Calculations on trigonal CdAuNaS2 [P3m1] with r²SCAN yield a volume of 22.3 A^3/atom.

Calculations on tetragonal CdPb6Se7 [I4/mmm] with r²SCAN-L yield an enthalpy of formation of -0.66 eV per atom.

Calculations on cubic Al3Fe5 [Im-3m] with GGA-PBEsol yield a magnetization M of 0.54 Bohr magnetons per atom.

With r²SCAN+rVV10, we obtain for orthorhombic Al2Ga2As3Sb [Amm2] a theoretical smallest valence-to-conduction band gap at the same k-point of 0.466 eV.

Calculations on MoZnAl2 [I-4m2] with optPBE-vdW yield an enthalpy of formation of -0.24 eV per atom.

Calculations on rhombohedral PSeBr [R3m] with SOGGA (remark: doubtful) yield an average electronic part of the relative permittivity of 14.22 and a long-wavelength refractive index n_∞ averaged over polarisation directions of 3.771.

With LAK, we obtain for MoCdInF6 [P312] a magnetization M of 0.33 Bohr magnetons per atom.

Calculations on tetragonal PdNiLaAs2 [I-4m2] ((110) in-plane biaxial strain of +1.5%) with GGA-PBEsol yield a theoretical band gap of 0.00 eV.

Calculations on trigonal Ta3NbCN3 [P3m1] with AM05 yield a DOS near E_F (about ±0.2 eV) of 0.341 states/eV per atom.

With HLE16, we obtain for monoclinic VCu2LiS3Se [Cm] a theoretical band gap of 0.87 eV.

Calculations on hexagonal Co3YB2 [P6/mmm] with DFT-LDA yield a min. optical phonon freq. at Γ (imag. as negative) of 167.6 cm-1.

With MACE-MPA-0 (machine-learned potential), we obtain for AlCu2Mn Heusler alloy [Fm-3m] an enthalpy of formation of -0.14 eV per atom.

With GGA-PBEsol, we obtain for tetragonal HfMgN2 [I-42d] a volume of 13.9 A^3/atom.

With r²SCAN, we obtain for tetragonal Cu5ScS [P4/mmm] (constrained to the ScPd5S lattice) a theoretical band gap of 0.00 eV.

Calculations on monoclinic CdCu2SiO3Se [Cm] with GGA-PBEsol yield an enthalpy of formation of -1.09 eV per atom.

Calculations on Zn2Hg2SeS2Te [Pm] with r²SCAN yield a density of 6.509 g cm⁻³, an average nearest-neighbour interatomic distance of 2.472 Å, a lattice parameter along the a axis of 6.921 Å, a unit-cell edge length b of 4.143 Å, a c of 7.141 Å and an angle between the a and c axes of the conventional cell of 90.13 °.